DFT results

Within HSE06 on r²SCAN geometries, GaAlAs₂ in the P-4m2 structure with 6.25% Se occupancy of the As sublattice (1.4×10²¹ cm⁻³) (non-SOC calculation, ordered alloy host at its undoped r2SCAN lattice constants, periodic neutral impurity array) (remark: not checked against measurements) is found to have a free-electron-to-donor ratio n/ND of 1 and a calculated undoped host band gap of 1.824 eV.
Ta-substituted cubic SrTiO₃ (Pm-3m) ([Ta] = 6.2×10²⁰ cm⁻³, 3.7% of Ti sites) (neutral dopants in a periodic supercell, undoped r2SCAN lattice parameters, without SOC) was studied in LAK on r²SCAN geometries (remark: not checked against measurements; forms that distort the whole host were lower), where its free-electron-to-donor ratio n/ND equals 1.
ZnO (hexagonal, P63mc) with 6.25% Hf occupancy on the Zn site (2.6×10²¹ cm⁻³) (periodic doping, neutral charge state, lattice vectors held at pristine r2SCAN values, 3m symmetry at the dopant, SOC off) was studied in HSE06 on r²SCAN geometries (remark: not checked against measurements; another form is close in energy, and other methods may prefer it), where its free-electron-to-donor ratio n/ND equals 2.
Te-site-doped CdTe (F-43m) with 4.5×10²⁰ I atoms per cm³ (3.12% of that sublattice) (regular array of uncharged dopant atoms, r2SCAN+rVV10-optimized cell of the undoped host, spin-orbit effects omitted) was studied in TASK on r²SCAN geometries (remark: not checked against measurements), where its free-electron-to-donor ratio n/ND equals 1.
rutile GeO2 (P42/mnm) with Cl on 3.12% of the O sites (2.2×10²¹ cm⁻³) (periodic array of neutral dopants, at the undoped r2SCAN lattice, no spin-orbit coupling) was studied in LAK on r²SCAN geometries (remark: not checked against measurements), where its free-electron-to-donor ratio n/ND equals 1.
Within HSE06 on r²SCAN geometries, rutile-phase GeO₂ (space group P42/mnm) with 3.12% of the O atoms replaced by H (2.2×10²¹ cm⁻³) (neutral dopants in a periodic supercell, undoped r2SCAN lattice parameters, without SOC) (remark: not checked against measurements; one dopant per cell can't show mixed charge states; dopant states pin the Fermi level, so the carrier count is an estimate) is found to have a free-electron-to-donor ratio n/ND of 0.39.
GaP (F-43m) with Se on 3.12% of the P sites (7.7×10²⁰ cm⁻³) (periodic array of neutral dopants, at the undoped r2SCAN lattice, no spin-orbit coupling) was studied in r²SCAN (remark: not checked against measurements), where its free-electron-to-donor ratio n/ND equals 1.
Within TASK on r²SCAN geometries, heavily selenium-doped AlAs (F-43m, 1.4×10²¹ dopant atoms/cm³ on 6.25% of the arsenic sites) (neutral dopants in a periodic supercell, undoped r2SCAN lattice parameters, without SOC) (remark: not checked against measurements) is found to have a free-electron-to-donor ratio n/ND of 1.
ZnSe (F-43m) with Al on 6.25% of the Zn sites (1.4×10²¹ cm⁻³) (periodic array of neutral dopants, at the undoped r2SCAN lattice, no spin-orbit coupling) was studied in r²SCAN (remark: not checked against measurements), where its free-electron-to-donor ratio n/ND equals 1.
Within HSE06 on r²SCAN geometries, In-site-doped InSb (F-43m) with 4.5×10²⁰ Sn atoms per cm³ (3.12% of that sublattice) (regular array of uncharged dopant atoms, r2SCAN+rVV10-optimized cell of the undoped host, spin-orbit effects omitted) (remark: not checked against measurements) is found to have a free-electron-to-donor ratio n/ND of 1 and a calculated undoped host band gap of 0.317 eV.
Within r²SCAN, Zn2SnO4 (P4122) with Si on 3.12% of the Zn sites (7.7×10²⁰ cm⁻³) (periodic array of neutral dopants, site beside 4 O, at the undoped r2SCAN lattice, site symmetry 2, no spin-orbit coupling) (remark: not checked against measurements; another form is close in energy, and other methods may prefer it) is found to have a free-electron-to-donor ratio n/ND of 2.
β-Ga2O3 (C2/m) with Ce on 1.67% of the Ga sites (6.3×10²⁰ cm⁻³) (periodic array of neutral dopants, site beside 6 O, at the undoped r2SCAN lattice, no spin-orbit coupling) was studied in r²SCAN (remark: not checked against measurements; one dopant per cell can't show mixed charge states; dopant states pin the Fermi level, so the carrier count is an estimate), where its free-electron-to-donor ratio n/ND equals 0.28.
GaP (F-43m) with Se on 1.56% of the P sites (3.9×10²⁰ cm⁻³) (periodic array of neutral dopants, at the undoped r2SCAN lattice, no spin-orbit coupling) was studied in r²SCAN (remark: not checked against measurements), where its free-electron-to-donor ratio n/ND equals 1.
anatase TiO₂ (I41/amd) doped with Ta on 3.12% of the Ti sites (9.1×10²⁰ cm⁻³) (neutral dopants in a periodic supercell, undoped r2SCAN lattice parameters, without SOC) was studied in LAK on r²SCAN geometries (remark: not checked against measurements), where its free-electron-to-donor ratio n/ND equals 1.